| formula | system | theory | remark | oxygen K-edge photoabsorption cross section at peak 1 of 3 [Mb] | O K-edge XANES peak height (absolute cross section, 2nd of 3 peaks) [Mb] | O K-edge XAS peak height (absolute cross section, 3rd of 3 peaks) [Mb] |
|---|---|---|---|---|---|---|
| non-crystalline InGaZnO4 | O atom (neighbours Zn at 1.93 Å (which has 5 O), Zn at 1.96 Å (4 O), Zn at 2.13 Å (4 O), In at 2.36 Å (6 O)), defect-free, quenched sample 8, 1 eV broadening, energy scale calibrated to ZnO's measured peak | LAK with a full core hole on r²SCAN geometries | not checked against measurements; a learned potential made the glass | 1.17 | 0.63 | 0.51 |